tetragonal NdFe2Si2(101) surface in I4/mmm, 7.3 Å thick by PBEsol+DMFT -> largest screened d-shell local moment in the paramagnetic phase 1.150 μ_B, max. d-shell μ_inst 1.949 μ_B, quasiparticle mass enhancement 2.368
Ta8PdPt in P-1 by SOGGA -> cell volume per atom 17.0 Å3/atom
tetragonal Ba2CaMg3 in P4/mmm, neutral vacancy on the Ba sublattice (VBa), periodic cell with 24 atoms by DFT (LDA) -> density of states within about 0.4 eV of the Fermi energy 0.886 states/eV per atom
tetragonal Sc2V2Ge2N in I4/mmm, neutral vacancy on the Ge sublattice (v_Ge), supercell size: 35 atoms, reference: pure elements by DFT-r2SCAN -> formation energy E_f 1.99 eV
L21 MnCo2Si, Co-site Li (LiCo), 1 out of 16 by DFT-r2SCAN -> length of lattice vector a 5.584 angstrom, average of the 8 shortest interatomic distances from the doping site 2.415 angstrom, relative change in volume per atom -0.001 %
orthorhombic ScInN2(010) surface in Pmc2_1, 6.1 Å thick by HISS -> calculated energy band gap 2.75 eV
NiAs-type MgTe(11-20) surface, 6.3 Å thick by TASK -> electron affinity 2.89 eV
tetragonal V3Mo2Pd in P4/mmm by DFT-HSE06 -> calculated energy band gap 0.00 eV
hexagonal Y2Fe3Al in P6_3/mmc by DFT-PBEsol -> lowest zone-center optical phonon frequency (negative if imaginary) 79.57 cm-1
hexagonal Cu2Si in P-62m, neutral interstitial H atom (H_i), in the copper-rich limit, using a cell of 27 atoms by PET-OMat-S (machine-learned potential) -> formation energy E_f 1.22 eV
trigonal PdNiAuIn2(11-20) surface in P3m1, 6.6 Å thick by DFT-r2SCAN -> specific surface energy 0.96 J/m^2
monoclinic GaAlO3 in Cm, O-site N (NO) (site 1 of 9), 1 out of 27 by DFT-PBEsol -> total spin moment per cell 1 μ_B, largest on-site spin moment 0.578 μ_B
LaPdGa in P-62m, (10-10) surface, 18.6 Å film by DFT-r2SCAN -> work function Φ 2.39 eV
tetragonal HfS(110) surface in I4_1md, 8.3 Å thick by DFT-PBEsol -> calculated energy band gap 0.00 eV
rhombohedral Cu3VSSe3 in R3m by DFT-r2SCAN -> electron band mass 1.66 m₀
Ti3Sn in Pm-3m, As substituting for Ti, 1 in 24 by optB88-vdW (remark: doubtful: it includes the strain energy of another functional's geometry) -> substitutional energy -0.71 eV